Computed values

| Crystal | Symmetry | System | Functional | Mean electron effective mass [electron masses] |
|---|---|---|---|---|
| Ga2ScAlAs4 | Pm | 1 + 1 superlattice | GGA-PBE | 0.06 |
| Th<sub>2</sub>N<sub>2</sub>BrCl | P2<sub>1</sub>/m, no. 11 | periodic 2/2 multilayer | r2SCAN+SOC | 0.70 |
| GaAlS<sub>3</sub> | Cc, no. 9 | - | GGA-PBE | 0.31 |
| Mg<sub>6</sub>SSe<sub>5</sub> | Cm, no. 8 | - | GGA-PBEsol | 0.20 |
| AlInGaP2As | Pmm2 | 2 + 2 superlattice | GGA-PBE | 0.08 |
| LiCuF<sub>2</sub> | P6<sub>3</sub>/mmc, no. 194 | - | GGA-PBE | 0.87 |
| matlockite-type BaFBr | P4/nmm | - | GGA-PBE | 0.62 |
| ZrSnS<sub>4</sub> | P3m1, no. 156 | - | LDA | 0.49 |
| Rb<sub>2</sub>SnCdI<sub>6</sub> | P4/m, no. 83 | - | AM05 | 0.49 |
| lead hafnate | P4mm, no. 99 | - | GGA-PBEsol | 0.31 |
| HgMgSe<sub>2</sub> | P6<sub>3</sub>mc, no. 186 | - | r²SCAN | 0.08 |
| MoTeSe | R3m, no. 160 | - | PBE+D3(BJ) | 0.53 |